Computed values

gas-phase reaction Ir(thd)(CO)2 → Ir(thd)(CO) + CO, thd: 2,2,6,6-tetramethyl-3,5-heptanedionato; PBE0-D3(BJ); Ir-C distance to the leaving ligand in the reactant: 1.832 Å; total Wiberg-Mayer bond order to the leaving ligand: 1.16; relaxed force constant of the bond that breaks: 455 N/m; Bader charge on the leaving ligand in the reactant: -0.14 e; electronic dissociation energy to unrelaxed fragments: 335 kJ/mol
wurtzite GaN with Gd on 33.3% of the cation sites, (0001) film at +1% biaxial strain, one quasi-random Ga32Gd16N48 cell, single domain; DFT-PBEsol (remark: not checked against measurements); piezoelectric constant e33: 1.84 C/m²; piezoelectric constant e31: -0.60 C/m²; piezoelectric constant e15: -0.28 C/m²; piezoelectric constant e31,f of a clamped film: -1.58 C/m²
otherwise adsorbate-free Si(001)(2×1), band of the bend of SiH bonded to three Si (2 modes per cell) at the reacting site before the step Cl* + H* → HCl(g) (at the two atoms of one dimer (Si-Cl and Si-H)), 2.4 nm² cell; r²SCAN+rVV10; harmonic wavenumber (intensity-weighted mean): 620 cm-1; harmonic wavenumber with D in place of H: 456 cm-1
Si dangling bond back-bonded to two Si and one O near the HfSiO4/Si(001) interface, 0.6 Å into the Si from interface 2, the lower (001) face of Si against HfSiO4, total charge 0, reaction: Si• + HF → Si-F + H; LC-ωPBE (remark: one path at one site in one model; the released atom ends up bonded, not free; an end point may not be fully relaxed; more than one step, with one saddle converged; not checked against measurements); reverse barrier: 2.22 eV
amorphous SiO2 between TiN(001) electrodes with 1.7 more O per nm², Ti atom (bonded to 5 N at 2.02 to 2.12 Å; 2.2 Å into the electrode from the electrode's outer plane) in a stack; LAK ΔSCF on r²SCAN geometries (remark: atoms' shifts narrowly missed their lab check; one small model of the interface); core-level Ti 2p3/2 binding energy (from the Fermi level, calibrated to one measured line): 454.77 eV; core-level Ti 2p binding-energy shift (relative to the mean line inside the electrode): -0.20 eV
amorphous Si3N4 film surface with NH2 and NH site densities of 4.3 and 4.3 nm⁻², respectively, reaction N-H* + HfCl4 → N-HfCl3* + HCl at a full inhibitor layer of trichloro(propyl)silane (bound by Si(nPr)Cl3 + H* → SiC3H7Cl2* + HCl; 2.6 per nm²), 1.16 nm² cell; r²SCAN+rVV10 (remark: an unconfirmed saddle; one patch of a glass that a learned potential made; the slab has a lower form); Bader charge of the reacting H atom at the transition state: 0.43 e; Bader charge of the reacting Hf atom at the transition state: 2.45 e; Bader charge of the reacting Cl atom at the transition state: -0.59 e
amorphous mixed oxide of indium, gallium and zinc in the atomic proportions 3:1:2, O atom (bonded to 2 In and 2 Zn; 3.40 Å from the defect) at interstitial H (charge -1; as H on metal; nearest metals In at 1.8 Å, In at 2.0 Å, In at 2.8 Å, In at 3.0 Å and In at 3.4 Å); DFT (r2SCAN) (remark: not checked against measurements; a learned potential made the glass; usually not the lowest form at this charge; includes a lasting rearrangement of the glass; without the cell's charged background, about 0.2 eV higher per unit of positive charge; with the core hole its sign may differ); initial-state O 1s binding-energy shift (relative to its element's mean in the defect-free film): -0.13 eV; initial-state O 1s binding-energy shift (relative to the same atom without the defect): -0.15 eV
CH2C(CH)OH/Ru(10-15); r²SCAN+rVV10//rev-vdW-DF2 (remark: the same calculation in rev-vdW-DF2 missed its lab check); formation energy (against CH4(g), H2O(g) and H2(g)): 2.40 eV